First-principles data

[GLLB-SC] ScNbO4 (scandium niobate) [P-4m2], pressurized to 4 GPa: hole effective mass (harmonic mean over directions) = 1.597 mₑ
[DFT (PBEsol)] LaPt [Cmcm], on the lattice of ZrPt: theoretical bandgap energy = 0.0 eV
[MACE-MPA-0 (machine-learned potential)] HgTe [F-43m]: K0 = 38 GPa [lab value: bulk modulus 43 GPa (zincblende)]
[DFT (PBE)] HfZr2NbSe8 [Pmm2] (remark: doubtful): density of states within about 0.4 eV of the Fermi energy = 0.383 states/eV per atom